Calculated properties

According to HISS, a vacancy on the Ge site near the interface of SiO2 and relaxed Si0.25Ge0.75 (001) (at a depth of 6.1 Å in the Si0.25Ge0.75 from interface 2, with 3 Ge + 1 Si as nearest neighbors) (remark: one site in one model; not converged with the cell's size; the same calculation in HSE06 missed its lab check) has a transition level above valence band of Si0.25Ge0.75 (+1/0) of 0.16 eV.